aqueous-phase silicon–carbon bond oxidation of Si(OSiH3)3-CH3 (a model cluster for a low-dielectric-constant organosilicate) with H2SO5 as the oxidant, microsolvated by 3 additional waters, 1 M etchant with its components preassociated, oxidation via a stepwise route by ωB97M-V/SMD//B3LYP-D4 (remark: this method missed its lab check; the change with temperature is unreliable; probably too high, as this functional overestimates saddles with a long O-O bond) => free energy of activation ΔG_act (80 °C, max. rise from reactants or any prior minimum) 185.1 kJ/mol, log10 of the per-bond transition state theory rate in s⁻¹ at 80 °C with 1 M preformed etchant complex -14.5, free energy of activation ΔG_act (130 °C, max. rise from reactants or any prior minimum) 195.7 kJ/mol, log10 of the per-bond transition state theory rate in s⁻¹ at 130 °C with 1 M preformed etchant complex -12.4
the aqueous cleavage of the Sn-O bond of Sn(CH3)(OH)2-OSn(OH)2CH3 (a cluster model of a tin-oxo resist) by acid hydrolysis with H3O⁺, 3 further explicit waters, etchant at 1 mol/L, hydrolysis by ωB97M-V/SMD//B3LYP-D4 (remark: this method missed its lab check; the change with temperature is unreliable; rough, as its top isn't a saddle; the metal has fewer neighbors than in many solids, so may react far more easily than its film; the metal may hold too few waters; ωB97M-V's barriers on metals are below measured ones; forms with a further bridge, which can be much lower, were left out) => free energy of activation ΔG_act (80 °C, max. rise from reactants or any prior minimum) 12.2 kJ/mol, per-bond log10 TST rate (rate in s⁻¹) for 1 M etchant at T = 80 °C 11.1, free energy of activation ΔG_act (160 °C, max. rise from reactants or any prior minimum) 17.2 kJ/mol, per-bond log10 TST rate (rate in s⁻¹) for 1 M etchant at T = 160 °C 10.9
cleavage of the Si–Ge bond by aqueous HF2⁻ in the Si(GeH3)(OH)2-GeH3 cluster model of SiGe, plus 3 explicit H2O, etchant conc. 1 M, proceeding associatively by ωB97M-V/SMD//B3LYP-D4 (remark: this method missed its lab check; the change with temperature is unreliable; ωB97M-V's barriers for Ge and SiGe are far above those from measured etch rates) => free energy of activation ΔG_act (80 °C, max. rise from reactants or any prior minimum) 62.3 kJ/mol, per-bond log10 TST rate (rate in s⁻¹) for 1 M etchant at T = 80 °C 3.7
aqueous cleavage of the Si-N bond of Si(NH2)-NH at a corner of the cage Si4(NH)6, whose other corners bear H (a cluster model of silicon nitride) by acid hydrolysis with H3O⁺, plus 3 explicit H2O, etchant conc. 1 M, proceeding associatively by ωB97M-V/SMD//B3LYP-D4 (remark: this method missed its lab check; the change with temperature is unreliable; ωB97M-V's Si-N barriers are far below those from measured etch rates) => free energy of activation ΔG_act (80 °C, max. rise from reactants or any prior minimum) 13.0 kJ/mol, per-bond log10 TST rate (rate in s⁻¹) for 1 M etchant at T = 80 °C 10.9, free energy of activation ΔG_act (160 °C, max. rise from reactants or any prior minimum) 21.2 kJ/mol, per-bond log10 TST rate (rate in s⁻¹) for 1 M etchant at T = 160 °C 10.4
water-induced Ge–Sn bond scission in aqueous GeF3-SnH3 (a molecular model of GeSn), associative pathway in pure water, 3 extra explicit H2O by ωB97M-V/SMD//B3LYP-D4 (remark: this method missed its lab check; the change with temperature is unreliable) => free energy of activation ΔG_act (80 °C, max. rise from reactants or any prior minimum) 182.5 kJ/mol, common logarithm of the transition-state theory (TST) rate per bond per second in pure water at 80 °C -14.1, free energy of activation ΔG_act (160 °C, max. rise from reactants or any prior minimum) 198.2 kJ/mol, common logarithm of the transition-state theory (TST) rate per bond per second in pure water at 160 °C -10.9
the aqueous oxidation of the Ge-H bond of GeH2(SiH3)-H (a cluster model of SiGe) by H2O2, 3 further explicit waters, etchant at 1 mol/L, one-step oxidation by ωB97M-V/SMD//B3LYP-D4 (remark: this method missed its lab check; the change with temperature is unreliable; B3LYP-D4 and ωB97M-V disagree, so the saddle may be misplaced; probably too high, as this functional overestimates saddles with a long O-O bond; ωB97M-V's barriers for Ge and SiGe are far above those from measured etch rates) => free energy of activation ΔG_act (80 °C, max. rise from reactants or any prior minimum) 177.6 kJ/mol, per-bond log10 TST rate (rate in s⁻¹) for 1 M etchant at T = 80 °C -13.4
reaction of HCl with Si(OH)F2–OSiH3 (model compound for SiO2) that cleaves the Si–O linkage in aqueous solution, 1 M pre-complexed etchant, +3 explicit H2O, associative route by ωB97M-V/SMD//B3LYP-D4 (remark: this method missed its lab check; the change with temperature is unreliable) => free energy of activation ΔG_act (80 °C, max. rise from reactants or any prior minimum) 90.6 kJ/mol, log10 of the per-bond transition state theory rate in s⁻¹ at 80 °C with 1 M preformed etchant complex -0.5
B–O bond cleavage in B(OH)2-OSi(OH)3 (a borosilicate glass cluster model) by HCl in aqueous solution, 1 M pre-complexed etchant, +3 explicit H2O, associative route by ωB97M-V/SMD//B3LYP-D4 (remark: this method missed its lab check; the change with temperature is unreliable) => free energy of activation ΔG_act (80 °C, max. rise from reactants or any prior minimum) 100.9 kJ/mol, log10 of the per-bond transition state theory rate in s⁻¹ at 80 °C with 1 M preformed etchant complex -2.1
the aqueous cleavage of the Ga-As bond of Ga(OH)2(H2O)-AsH2 (a cluster model of GaAs) by H2SO4, 3 further explicit waters, etchant at 1 mol/L, its parts already together, a path on which the metal first binds the new group by ωB97M-V/SMD//B3LYP-D4 (remark: this method missed its lab check; the change with temperature is unreliable; the metal has fewer neighbors than in many solids, so may react far more easily than its film; the metal may hold too few waters; ωB97M-V's barriers on metals are below measured ones) => ΔG‡(80 °C, largest rise from reactants or any earlier minimum, incl. off-path) 72.1 kJ/mol, log10 of the per-bond transition state theory rate in s⁻¹ at 80 °C with 1 M preformed etchant complex 2.2, ΔG‡(160 °C, largest rise from reactants or any earlier minimum, incl. off-path) 73.3 kJ/mol, log10 of the per-bond transition state theory rate in s⁻¹ at 160 °C with 1 M preformed etchant complex 4.1
the aqueous cleavage of the Ga-O bond of Ga(OH)2(H2O)-OSi(OH)3 (a cluster model of a silicate of Ga) by HCl, 3 further explicit waters, etchant at 1 mol/L, its parts already together, a path on which the metal first binds the new group by ωB97M-V/SMD//B3LYP-D4 (remark: this method missed its lab check; the change with temperature is unreliable; the metal has fewer neighbors than in many solids, so may react far more easily than its film; the metal may hold too few waters; ωB97M-V's barriers on metals are below measured ones; forms with a further bridge, which can be much lower, were left out) => free energy of activation ΔG_act (80 °C, max. rise from reactants or any prior minimum) 30.0 kJ/mol, log10 of the per-bond transition state theory rate in s⁻¹ at 80 °C with 1 M preformed etchant complex 8.4
F⁻-mediated splitting of VO(OH)2-OVO(OH)2 (V2O5 model cluster) at its V–O bond under aqueous conditions, microsolvated by 3 extra waters, 1 mol/L etchant, metal binds the entering ligand first by ωB97M-V/SMD//B3LYP-D4 (remark: this method missed its lab check; the change with temperature is unreliable; the metal has fewer neighbors than in many solids, so may react far more easily than its film; the metal may hold too few waters; ωB97M-V's barriers on metals are below measured ones; forms with a further bridge, which can be much lower, were left out) => free energy of activation ΔG_act (80 °C, max. rise from reactants or any prior minimum) 44.7 kJ/mol, per-bond log10 TST rate (rate in s⁻¹) for 1 M etchant at T = 80 °C 6.3
the aqueous cleavage of the Hf-O bond of Hf(OH)3-OHf(OH)3 (a cluster model of HfO2) by two HF, 3 further explicit waters, etchant at 1 mol/L, its parts already together, a path on which the metal first binds the new group by ωB97M-V/SMD//B3LYP-D4 (remark: this method missed its lab check; the change with temperature is unreliable; the metal has fewer neighbors than in many solids, so may react far more easily than its film; the metal may hold too few waters; ωB97M-V's barriers on metals are below measured ones; forms with a further bridge, which can be much lower, were left out) => free energy of activation ΔG_act (80 °C, max. rise from reactants or any prior minimum) 62.4 kJ/mol, log10 of the per-bond transition state theory rate in s⁻¹ at 80 °C with 1 M preformed etchant complex 3.6
oxidative attack of aqueous HO2⁻ on the Ge–Si bond of the Ge(SiH3)(OH)2–SiH3 cluster model of SiGe, microsolvated by 3 additional H2O, c(etchant) = 1 mol/L, oxidation in multiple steps by ωB97M-V/SMD//B3LYP-D4 (remark: this method missed its lab check; the change with temperature is unreliable; another path, with a much lower barrier, may be taken instead; ωB97M-V's barriers for Ge and SiGe are far above those from measured etch rates) => free energy of activation ΔG_act (80 °C, max. rise from reactants or any prior minimum) 40.0 kJ/mol, per-bond log10 TST rate (rate in s⁻¹) for 1 M etchant at T = 80 °C 7.0
aqueous-phase oxidation by peroxyacetic acid of the Si-Si bond in silicon modeled as a Si(SiH3)2F-SiH3 cluster, microsolvated by 3 additional H2O, c(etchant) = 1 mol/L, oxidation in multiple steps by ωB97M-V/SMD//B3LYP-D4 (remark: this method missed its lab check; the change with temperature is unreliable) => free energy of activation ΔG_act (80 °C, max. rise from reactants or any prior minimum) 90.0 kJ/mol, per-bond log10 TST rate (rate in s⁻¹) for 1 M etchant at T = 80 °C -0.4
aqueous cleavage of the Si-N bond of Si(NH2)2F-NHSiH3 (a cluster model of silicon nitride) by NH2OH (by its O), plus 3 explicit H2O, etchant conc. 1 M, proceeding associatively by ωB97M-V/SMD//B3LYP-D4 (remark: this method missed its lab check; the change with temperature is unreliable; probably overstates the barrier, as another protonated group would leave first; ωB97M-V's Si-N barriers are far below those from measured etch rates) => free energy of activation ΔG_act (80 °C, max. rise from reactants or any prior minimum) 61.6 kJ/mol, per-bond log10 TST rate (rate in s⁻¹) for 1 M etchant at T = 80 °C 3.8
aqueous cleavage of the Si-C bond of Si(OH)3-CH2SiH3 (a cluster model of SiC or SiCO) by water (helped by ethylenediamine), plus 3 explicit H2O, etchant conc. 1 M, proceeding associatively by ωB97M-V/SMD//B3LYP-D4 (remark: this method missed its lab check; the change with temperature is unreliable) => free energy of activation ΔG_act (80 °C, max. rise from reactants or any prior minimum) 128.9 kJ/mol, per-bond log10 TST rate (rate in s⁻¹) for 1 M etchant at T = 80 °C -6.2
aqueous-phase rupture of the Si–O linkage by the NH2O⁻ ion in a silylated oxide or low-permittivity film modeled as the cluster Si(CH3)3-OSi(OH)3, plus 3 explicit H2O, etchant conc. 1 M, proceeding associatively by ωB97M-V/SMD//B3LYP-D4 (remark: this method missed its lab check; the change with temperature is unreliable) => free energy of activation ΔG_act (80 °C, max. rise from reactants or any prior minimum) 90.0 kJ/mol, per-bond log10 TST rate (rate in s⁻¹) for 1 M etchant at T = 80 °C -0.4
aqueous cleavage of the Si-H bond of Si-H at a corner of a ten-atom cage cut from silicon and capped with H, as on a (111) face (a cluster model of silicon) by water, associative pathway in pure water, 3 extra explicit H2O by ωB97M-V/SMD//B3LYP-D4 (remark: this method missed its lab check; the change with temperature is unreliable) => free energy of activation ΔG_act (80 °C, max. rise from reactants or any prior minimum) 158.3 kJ/mol, common logarithm of the transition-state theory (TST) rate per bond per second in pure water at 80 °C -10.5, free energy of activation ΔG_act (160 °C, max. rise from reactants or any prior minimum) 172.6 kJ/mol, common logarithm of the transition-state theory (TST) rate per bond per second in pure water at 160 °C -7.9
water-induced Si–Ge bond scission in aqueous SiH2(GeH3)-GeH3 (a molecular model of SiGe), associative pathway in pure water, 3 extra explicit H2O by ωB97M-V/SMD//B3LYP-D4 (remark: this method missed its lab check; the change with temperature is unreliable; ωB97M-V's barriers for Ge and SiGe are far above those from measured etch rates) => free energy of activation ΔG_act (80 °C, max. rise from reactants or any prior minimum) 124.1 kJ/mol, common logarithm of the transition-state theory (TST) rate per bond per second in pure water at 80 °C -5.5, free energy of activation ΔG_act (160 °C, max. rise from reactants or any prior minimum) 137.2 kJ/mol, common logarithm of the transition-state theory (TST) rate per bond per second in pure water at 160 °C -3.6
the aqueous cleavage of the As-O bond of As(OH)2-OAs(OH)2 (a cluster model of the native oxide of a III-V compound of As) by water, 3 further explicit waters, in pure water, associative path by ωB97M-V/SMD//B3LYP-D4 (remark: this method missed its lab check; the change with temperature is unreliable) => free energy of activation ΔG_act (80 °C, max. rise from reactants or any prior minimum) 90.9 kJ/mol, common logarithm of the transition-state theory (TST) rate per bond per second in pure water at 80 °C -0.6, free energy of activation ΔG_act (160 °C, max. rise from reactants or any prior minimum) 103.0 kJ/mol, common logarithm of the transition-state theory (TST) rate per bond per second in pure water at 160 °C 0.5
the aqueous cleavage of the Ti-O bond of Ti(OH)2F-OTi(OH)3 (a cluster model of TiO2) by HF2⁻, 3 further explicit waters, etchant at 1 mol/L, a path on which the metal first binds the new group by ωB97M-V/SMD//B3LYP-D4 (remark: this method missed its lab check; the change with temperature is unreliable; the metal has fewer neighbors than in many solids, so may react far more easily than its film; the metal may hold too few waters; ωB97M-V's barriers on metals are below measured ones; forms with a further bridge, which can be much lower, were left out) => free energy of activation ΔG_act (80 °C, max. rise from reactants or any prior minimum) 63.1 kJ/mol, per-bond log10 TST rate (rate in s⁻¹) for 1 M etchant at T = 80 °C 3.5
aqueous cleavage of the Sb-O bond of Sb(OH)2-OSb(OH)2 (a cluster model of the native oxide of a III-V compound of Sb) by OH⁻, plus 3 explicit H2O, etchant conc. 1 M, proceeding associatively by ωB97M-V/SMD//B3LYP-D4 (remark: this method missed its lab check; the change with temperature is unreliable) => free energy of activation ΔG_act (80 °C, max. rise from reactants or any prior minimum) 37.4 kJ/mol, per-bond log10 TST rate (rate in s⁻¹) for 1 M etchant at T = 80 °C 7.3
Ge–O bond breaking by HCl(aq) in the oxide of SiGe modeled as a GeF3-OSiH3 cluster, 1 M pre-complexed etchant, +3 explicit H2O, associative route by ωB97M-V/SMD//B3LYP-D4 (remark: this method missed its lab check; the change with temperature is unreliable) => free energy of activation ΔG_act (80 °C, max. rise from reactants or any prior minimum) 44.0 kJ/mol, log10 of the per-bond transition state theory rate in s⁻¹ at 80 °C with 1 M preformed etchant complex 6.4
H3PO4-induced splitting of the Si–N bond in a water-solvated silicon nitride cluster (Si(NH2)2(OH)-NHSiH3), plus 3 explicit H2O, etchant conc. 1 M, proceeding associatively by ωB97M-V/SMD//B3LYP-D4 (remark: this method missed its lab check; the change with temperature is unreliable; probably overstates the barrier, as another protonated group would leave first; ωB97M-V's Si-N barriers are far below those from measured etch rates) => ΔG‡(80 °C, largest rise from reactants or any earlier minimum, incl. off-path) 57.0 kJ/mol, per-bond log10 TST rate (rate in s⁻¹) for 1 M etchant at T = 80 °C 4.4, ΔG‡(160 °C, largest rise from reactants or any earlier minimum, incl. off-path) 59.0 kJ/mol, per-bond log10 TST rate (rate in s⁻¹) for 1 M etchant at T = 160 °C 5.8